HfZrV10 in #12 by r2SCAN meta-GGA => mean bond length between the Hf site and its 14 nearest neighbours 2.912 Å